Relaxed structures from a DFT study of F on O's site next to F on O's site in BeO (P63mc)

They can include metastable forms and reference structures, such as a clean host or a free molecule. Learned potentials proposed many of the starting structures, and made any amorphous part.

A periodic cell (Be112F2O110, charge -2), relaxed in r2SCAN:
224
Lattice="-1.3454 -11.6516 4.3706 -9.4179 -6.9909 -4.3706 9.4179 2.3303 -8.7412" pbc="T T T"
O -0.015 -7.775 -11.456
O -1.32 -5.416 -11.45
O 1.355 -5.441 -11.46
O 2.661 -3.072 -11.54
Be 0.012 -6.212 -10.922
Be 1.376 -3.881 -10.939
O 5.391 -1.099 -9.519
O -1.317 -13.229 -9.26
O 0.021 -10.873 -9.277
O -1.342 -8.549 -9.273
O 1.341 -8.542 -9.278
O -2.685 -6.21 -9.28
O 0.016 -6.212 -9.273
O 2.712 -6.224 -9.26
O 1.4 -3.89 -9.299
O -2.565 -10.932 -9.13
Be 4.978 -3.603 -8.948
Be 2.871 -3.154 -8.917
Be -2.704 -7.791 -8.77
Be -4.033 -5.44 -8.75
Be 6.696 -0.699 -8.808
Be -1.321 -14.764 -8.731
Be -2.661 -12.463 -8.667
Be 0.011 -12.429 -8.739
Be -1.304 -10.099 -8.687
Be 1.351 -10.096 -8.744
Be -0.001 -7.763 -8.741
Be 2.689 -7.773 -8.727
Be -1.33 -5.44 -8.745
Be 1.391 -5.433 -8.734
Be 0.058 -3.113 -8.739
Be 4.1 -5.513 -8.607
F 5.339 -2.48 -7.823
O 2.649 -12.394 -7.176
Be 4.052 -4.149 -7.158
O -1.332 -14.76 -7.082
O -0.011 -12.418 -7.093
O -4.008 -10.09 -7.05
O 1.327 -10.103 -7.097
O 4.038 -10.109 -7.098
O -5.375 -7.78 -7.11
O -2.697 -7.771 -7.11
O -0.012 -7.766 -7.088
O 2.649 -7.842 -7.075
O 5.404 -7.832 -7.073
O 1.349 -5.457 -7.077
O 6.772 -5.542 -7.067
O -4.032 -5.437 -7.107
O -1.341 -5.439 -7.101
O 0.031 -3.118 -7.095
O 2.743 -3.136 -7.115
O 7.988 -3.135 -7.066
O 3.996 -0.684 -7.11
O 6.749 -0.698 -7.106
O -2.685 -12.451 -7.034
O -1.325 -10.086 -7.049
O 3.976 -5.739 -6.982
Be 5.359 -1.418 -6.683
Be 1.36 -13.193 -6.573
Be -5.391 -10.88 -6.603
Be 2.685 -10.871 -6.56
Be -4.035 -8.555 -6.555
Be -5.375 -6.226 -6.577
Be -2.687 -6.219 -6.577
Be 0 -6.211 -6.553
Be -1.321 -3.886 -6.569
Be 1.409 -3.89 -6.556
Be 2.726 -1.591 -6.581
Be 8.037 -1.552 -6.559
Be 6.742 0.813 -6.563
Be -2.668 -15.53 -6.542
Be -4.036 -13.222 -6.518
Be -1.328 -13.211 -6.535
Be -2.687 -10.872 -6.541
Be 0.002 -10.879 -6.537
Be 1.318 -8.571 -6.546
Be 4.03 -8.563 -6.546
Be -1.353 -8.538 -6.548
Be 2.637 -6.312 -6.484
Be 5.386 -6.289 -6.485
Be 6.808 -4.069 -6.393
F 5.298 -3.856 -6.298
O 5.384 -1.586 -4.984
O -5.379 -15.531 -4.899
O -2.665 -15.534 -4.896
O -6.755 -13.207 -4.881
O -4.031 -13.213 -4.876
O -1.329 -13.211 -4.892
O 1.349 -13.153 -4.932
O -5.389 -10.876 -4.901
O -2.691 -10.879 -4.887
O -0.013 -10.866 -4.89
O 2.643 -10.763 -4.915
O 5.435 -10.765 -4.912
O -6.717 -8.534 -4.888
O -4.042 -8.538 -4.902
O -1.358 -8.537 -4.899
O 1.309 -8.526 -4.892
O 4.033 -8.516 -4.892
O 6.755 -8.525 -4.895
O -5.378 -6.21 -4.939
O -2.686 -6.216 -4.938
O -0.014 -6.209 -4.901
O -1.338 -3.887 -4.93
O 1.335 -3.891 -4.894
O 2.693 -1.568 -4.91
O 2.649 -6.245 -4.844
O 5.403 -6.225 -4.843
Be 2.712 -12.357 -4.452
O 3.956 -3.923 -4.549
Be -6.736 -14.757 -4.37
Be -4.02 -14.762 -4.366
Be -5.391 -12.423 -4.374
Be -2.678 -12.434 -4.363
Be 0.023 -12.433 -4.364
Be -6.728 -10.096 -4.367
Be -4.047 -10.099 -4.373
Be -1.354 -10.096 -4.363
Be 1.318 -10.067 -4.361
Be 4.036 -10.07 -4.384
Be 6.756 -10.066 -4.363
Be -8.06 -7.774 -4.364
Be -2.703 -7.763 -4.372
Be -0.02 -7.753 -4.36
Be -4.029 -5.419 -4.417
Be -1.355 -5.434 -4.378
Be 5.342 -3.176 -4.396
Be 0.004 -3.118 -4.373
Be 1.361 -0.793 -4.379
Be 4.042 -0.808 -4.404
Be 2.671 -7.774 -4.342
Be 5.392 -7.767 -4.346
Be -5.376 -7.745 -4.347
Be 1.335 -5.434 -4.345
Be 4.011 -5.443 -4.308
Be 2.679 -3.125 -4.315
O -4.002 -5.379 -2.823
O -2.646 -3.073 -2.8
O -8.068 -17.095 -2.733
O -6.727 -14.755 -2.732
O -4.022 -14.76 -2.727
O -8.097 -12.426 -2.717
O -5.386 -12.426 -2.724
O -2.681 -12.434 -2.718
O 0.007 -12.438 -2.716
O -6.728 -10.091 -2.712
O -4.043 -10.101 -2.722
O -1.352 -10.099 -2.714
O 1.319 -10.07 -2.708
O 4.036 -10.075 -2.721
O -2.702 -7.771 -2.737
O -0.019 -7.756 -2.708
O 2.675 -7.779 -2.693
O 5.392 -7.782 -2.695
O -5.374 -7.728 -2.708
O -1.356 -5.433 -2.731
O 1.328 -5.437 -2.69
O -0.005 -3.113 -2.716
O 1.354 -0.784 -2.723
O 4.031 -5.498 -2.634
O 2.639 -3.086 -2.639
Be -8.072 -15.536 -2.203
Be -5.376 -15.531 -2.206
Be -9.438 -13.204 -2.184
Be -6.735 -13.197 -2.197
Be -4.032 -13.201 -2.197
Be -1.326 -13.217 -2.189
Be -8.079 -10.866 -2.184
Be -5.385 -10.87 -2.182
Be -2.695 -10.876 -2.186
Be -0.002 -10.884 -2.186
Be 2.671 -10.837 -2.193
Be -6.696 -8.513 -2.162
Be -4.053 -8.53 -2.178
Be -1.366 -8.539 -2.178
Be 1.322 -8.534 -2.172
Be 4.035 -8.54 -2.177
Be -2.733 -6.2 -2.207
Be -0.031 -6.203 -2.169
Be 2.674 -6.224 -2.155
Be -5.37 -6.048 -2.162
Be -1.368 -3.879 -2.2
Be 1.326 -3.881 -2.153
Be -4.041 -3.807 -2.245
Be 0.007 -1.564 -2.186
Be 2.692 -1.554 -2.167
O -8.074 -15.531 -0.574
O -5.379 -15.515 -0.582
O -6.726 -13.191 -0.56
O -4.03 -13.195 -0.558
O -2.76 -6.279 -0.59
O -9.411 -17.88 -0.55
O -1.338 -13.216 -0.538
O -5.384 -10.888 -0.528
O -2.681 -10.895 -0.537
O 0.004 -10.886 -0.538
O 2.694 -10.872 -0.538
O -4.027 -8.618 -0.537
O -1.351 -8.562 -0.534
O 1.332 -8.541 -0.526
O -0.054 -6.209 -0.517
O -1.38 -3.881 -0.542
O 1.323 -3.887 -0.507
O 0.012 -1.556 -0.531
Be -8.069 -17.083 -0.037
Be -6.736 -14.747 -0.04
Be -4.022 -14.749 -0.035
Be -5.379 -12.435 -0.004
Be -2.678 -12.44 -0.004
Be -4.029 -10.135 0.013
Be -1.342 -10.109 -0.004
Be 1.344 -10.104 -0.006
Be -2.734 -7.783 0.016
Be -0.029 -7.765 0.001
Be -1.478 -5.445 -0.002
Be 1.304 -5.438 0.009
Be -0.029 -3.115 0.005
O -2.668 -12.435 1.642
O -1.322 -10.131 1.647
O -0.003 -7.771 1.65
Be -4.027 -13.203 2.182
Be -2.672 -10.9 2.193
Be 0.011 -10.895 2.177
Be -1.318 -8.599 2.194
